First-principles data

[r2SCAN+rVV10] H2O2 adsorbate on a fluorinated m-HfO2(-111) slab, 18.3 F atoms/nm², not dissociated, surface concentration 0.76E14 cm-2 (remark: the surface is metastable, as it has a lower form; a bond of the surface opens): shortest adsorbate–surface O–Hf distance = 2.33 angstrom, shortest H···F hydrogen-bond distance (adsorbate O-H donor) = 1.59 angstrom, largest change in O-H bond length on adsorption = 0.028 angstrom, largest adsorption-induced change in O-O bond length = -0.002 angstrom
[rev-vdW-DF2//r2SCAN+rVV10] H2S on mono-H-terminated Si(100)-(2×1), both dimer atoms carrying one H each, not dissociated, surface concentration 0.85E14 cm-2 (remark: not checked against measurements): adsorption energy (negative if bound) = -0.19 eV
[PBEsol (partly with r2SCAN force constants) + T-matrix and Boltzmann transport] corundum (aluminum(III) oxide), magnesium dopant on an aluminum site, charge state -1, free-carrier scattering neglected, defect concentration 1 × 10²⁰ cm⁻³ (remark: the same calculation in r2SCAN missed its lab check on dopants that give free carriers; the defect's scattering is probably a little low): mean phonon-defect scattering rate τ⁻¹ at a frequency of 2 THz = 0.047 ns⁻¹, mean phonon-defect scattering rate τ⁻¹ at a frequency of 3 THz = 0.25 ns⁻¹, mean phonon-defect scattering rate τ⁻¹ at a frequency of 4 THz = 0.86 ns⁻¹, mean phonon-defect scattering rate τ⁻¹ at a frequency of 6 THz = 7.2 ns⁻¹, mean phonon-defect scattering rate τ⁻¹ at a frequency of 8 THz = 25 ns⁻¹, mean phonon-defect scattering rate τ⁻¹ at a frequency of 12 THz = 64 ns⁻¹
[optB88-vdW//rev-vdW-DF2] SiF* + H* → Si* + HF* on PtSi(011) (Si termination, cell with b < a < c) (remark: not checked against measurements): reaction energy for separately adsorbed reactants and products = 2.00 eV